First-principles data

formula	system	functional	remark	Ti 2p3/2 binding energy shift relative to the substrate peak [eV]	initial-state term of ΔE_B(Ti 2p3/2) relative to the substrate line [eV]	final-state contribution to the Ti 2p3/2 core-level shift relative to the substrate peak [eV]
OH-terminated anatase TiO2(001) (4.7 terminal OH nm⁻²)	surface Ti atom (bonded to 4 O, and to 2 O of the adsorbate; 1.4 Å below the adsorbate-free surface's top heavy atom) beside the adsorbed product of the step OH* + H2O2 → OOH* + H2O, at a coverage of 0.78/nm²	r2SCAN ΔSCF on r2SCAN+rVV10 geometries	the real surface's full reconstruction is left out; the product may have lower forms; less sure for a transition metal in a compound	-0.34	-0.59	0.25
clean C54 TiSi2(001) surface	surface Ti atom (bonded to 8 Si, and to I and Ti of the adsorbate; level with the adsorbate-free surface's top heavy atom; one of 2 alike) beside intact adsorbed TiI4, at a coverage of 0.64/nm²	r2SCAN ΔSCF on r2SCAN+rVV10 geometries	its lab check passed, but had no case like this; the thin slab distorts; the surface is metastable, as it has a lower form; partly dissociated, with a bond stretched by over 18%	0.56	0.84	-0.28